formula  symmetry  system  functional  result
As2 Cd1 La1 Li1  P3m1, trigonal  +1.5% equibiaxial strain in (0001), other strain components zero  HSE06  average nearest-neighbour interatomic distance 2.786 Å; smallest first-neighbour distance of lithium 2.731 Å; maximum first-shell bond length around lithium 3.141 Å
Cu1 Ir4 Ni1 W2  P4/nmm, tetragonal  +3% equibiaxial strain in (001), other strain components zero  r2SCAN  average nearest-neighbour interatomic distance 2.716 Å; smallest first-neighbour distance of nickel 2.714 Å; maximum first-shell bond length around nickel 2.834 Å
γ′-AlCo3  -  120° spin configuration  PBEsol  average nearest-neighbour interatomic distance 2.494 Å
As6 Hg6 Ra1 Sr2  P-31m, trigonal  using the RaSr2Cd6As6 cell parameters  r2SCAN  average nearest-neighbour interatomic distance 2.789 Å; ⟨d⟩ from the Hg site to its 4 NNs 2.773 Å
Au1 Zn3  Pmm2, orthorhombic  using the AuAg3 cell parameters  PBEsol  average nearest-neighbour interatomic distance 2.832 Å; ⟨d⟩ from the Zn site to its 12 NNs 2.869 Å
CuMn2InS4  I-42m  on the lattice of CuMn2InSe4  HSE06  average nearest-neighbour interatomic distance 2.533 Å; ⟨d⟩ from the S site to its 4 NNs 2.543 Å
As1 Cr1 S2  C2/m, monoclinic  using the CrSbS2 cell parameters  r2SCAN  average nearest-neighbour interatomic distance 2.478 Å; ⟨d⟩ from the As site to its 2 NNs 2.660 Å
Hf1 N2 Ti3  P4mm, tetragonal  under uniaxial strain of +2.25% in the [001] direction, other dimensions fixed  r2SCAN  average nearest-neighbour interatomic distance 2.120 Å; smallest first-neighbour distance of titanium 2.038 Å; maximum first-shell bond length around titanium 2.212 Å
Cu8Ge  I4/mmm  +1% biaxial strain in the (001) plane, other dimensions held  r2SCAN  average nearest-neighbour interatomic distance 2.544 Å; smallest first-neighbour distance of germanium 2.582 Å; maximum first-shell bond length around germanium 2.596 Å
δ-AuSn  -  under uniaxial strain of +1.5% in the [0001] direction, other dimensions fixed  r2SCAN  average nearest-neighbour interatomic distance 2.862 Å; smallest first-neighbour distance of gold 2.834 Å; maximum first-shell bond length around gold 2.890 Å
Nb2 S2 Se1 Te1  Pm, monoclinic  using the Ti2S2SeTe cell parameters  r2SCAN+rVV10  average nearest-neighbour interatomic distance 2.538 Å; average distance from the Nb site to the atoms in its nearest-neighbour shell 2.546 Å
Mg3Cu4Sn  I4/mmm  on the lattice of Mg3Cu4Al  r2SCAN  average nearest-neighbour interatomic distance 2.642 Å; ⟨d⟩ from the Sn site to its 8 NNs 2.698 Å
Sc4 Se1 Te3  Cmmm, orthorhombic  under uniaxial strain of +2.4% in the [100] direction, other dimensions fixed  r2SCAN  average nearest-neighbour interatomic distance 2.807 Å; smallest first-neighbour distance of scandium 2.670 Å; maximum first-shell bond length around scandium 3.135 Å
Co3 Mn3 Ni2  Immm, orthorhombic  +3% equibiaxial strain in (100), other strain components zero  PBEsol  average nearest-neighbour interatomic distance 2.453 Å; smallest first-neighbour distance of manganese 2.439 Å; maximum first-shell bond length around manganese 2.922 Å
As3 Ti2 Y1  I4/mmm, tetragonal  using the YSc2As3 cell parameters  r2SCAN  average nearest-neighbour interatomic distance 2.665 Å; ⟨d⟩ from the Ti site to its 6 NNs 2.783 Å
Al1 Cu2 Ga4 In1 La2  Pmm2, orthorhombic  +1.5% equibiaxial strain in (100), other strain components zero  r2SCAN  average nearest-neighbour interatomic distance 2.631 Å; smallest first-neighbour distance of gallium 2.431 Å; maximum first-shell bond length around gallium 3.068 Å
Sb1 V1 Zr2  P4/mmm, tetragonal  using the Zr2NbSb cell parameters  r2SCAN  average nearest-neighbour interatomic distance 3.021 Å; ⟨d⟩ from the V site to its 10 NNs 3.036 Å
Ni5 Pd4 Pt1  C2/m, monoclinic  using the Fe4PtNi5 cell parameters  PBEsol  average nearest-neighbour interatomic distance 2.444 Å; ⟨d⟩ from the Pd site to its 12 NNs 2.524 Å
Ge1 Ni1 V1  I4/mmm, tetragonal  using the TiVGe cell parameters  r2SCAN  average nearest-neighbour interatomic distance 2.541 Å; ⟨d⟩ from the Ni site to its 5 NNs 2.582 Å
Ca2Fe2N3  C2/m  -2.4% uniaxial strain along [010], other dimensions held  r2SCAN  average nearest-neighbour interatomic distance 1.997 Å; smallest first-neighbour distance of nitrogen 1.790 Å; maximum first-shell bond length around nitrogen 1.924 Å
H4CoO2Br2  C2/m  -  PBEsol  average nearest-neighbour interatomic distance 1.383 Å
Bi1 Ti1 Zr2  Cmcm, orthorhombic  under uniaxial strain of -2.25% in the [001] direction, other dimensions fixed  PBEsol  average nearest-neighbour interatomic distance 2.864 Å; smallest first-neighbour distance of zirconium 2.928 Å; maximum first-shell bond length around zirconium 3.399 Å
dipraseodymium trioxide  P-3m1, trigonal  -3.6% equibiaxial strain in (11-20), other strain components zero  PBEsol  average nearest-neighbour interatomic distance 2.284 Å; smallest first-neighbour distance of oxygen 2.235 Å; maximum first-shell bond length around oxygen 2.555 Å
Cd2Pb3Sn3S8  Pmm2  +1.5% uniaxial strain along [100], other dimensions held  r2SCAN  average nearest-neighbour interatomic distance 2.818 Å; smallest first-neighbour distance of tin 2.778 Å; maximum first-shell bond length around tin 3.227 Å